Computed values

Calculations on an aluminum-on-germanium substitution (Al_Ge) in Cu2CdGeTeS3 (No. 8) with r²SCAN with HSE06 band edges yield an E(0/-) - E_VBM of 0.05 eV and an E_CBM - E(0/-) of 1.15 eV.

With r²SCAN with HSE06 band edges, we obtain for a chromium-on-scandium substitution (Cr_Sc) in MgAgAs-type ScAuSn an E(0/-) - E_VBM of 0.07 eV and an E_CBM - E(0/-) of 0.24 eV.

Calculations on a vacant selenium site (Va_Se) in Zn3TeSe2 (No. 9) (Wyckoff position 4a (0.39, 0.42, 0.13)) with HSE06 hybrid DFT (remark: further charges may be stable) yield an E(2+/0) - E_VBM of 1.06 eV and an E_CBM - E(2+/0) of 1.21 eV.

Calculations on Pb on Tl's site in LiTlNd2Mo4O16 (C2/c) with DD-RSH-CAM (remark: further charges may be stable; 4f levels left out) yield an E(+/0) - E_VBM of 3.31 eV and an E_CBM - E(+/0) of 1.44 eV.